DFT results

At the transition-state theory on HSE06-D3(BJ)//r2SCAN+rVV10 level, the reaction O-[C3H9Si]* + Ta(NtBu)(NMe2)3 → O-Ta(NtBu)(NMe2)2* + [C3H9Si]NMe2 (Ta(NtBu)(NMe2)3 = (tert-butylimido)tris(dimethylamido)tantalum) at a full inhibitor layer of (dimethylamino)trimethylsilane (bound by SiMe3(NMe2) + H* → SiC3H9* + C2H7N; 0.7 per nm²) on SiOCH model surface of methylated a-SiO₂ (2.8 Si-CH₃/nm², 1.4 OH/nm²) (in-plane cell area 1.45 nm², pressure of the gas 10 Pa) (remark: not checked against measurements; from a constrained structure, not a true saddle; one patch of a glass that a learned potential made; the slab may have a lower form; with estimated vibrations) shows a log10 of the net rate per site in s⁻¹, ignoring competing reactions (150 °C) of -15.4, a log10 of the net rate per site in s⁻¹, ignoring competing reactions (250 °C) of -13.1 and a log10 of the net rate per site in s⁻¹, ignoring competing reactions (350 °C) of -11.5.